Within transition-state theory on r2SCAN+rVV10, the reaction O-H* + MoO2Cl2 → O-MoO2Cl* + HCl at a full inhibitor layer of (diethylamino)trimethylsilane (bound by SiMe3(NEt2) + H* → SiC3H9* + C4H11N; 2.7 per nm²), less one molecule per cell, on OH-terminated amorphous Al$_{2}$O$_{3}$ (7.2 OH nm⁻²) (cell footprint 1.11 nm², gas pressure set to 10 Pa) (remark: not checked against measurements; one patch of a glass that a learned potential made; the slab has a lower form; with estimated vibrations) is found to have a log10 of the first-order rate constant for desorption of the gaseous product in s⁻¹ at 400 °C of 12.8 and a log10 of the reaction probability per impingement at T = 400 °C of -4.1.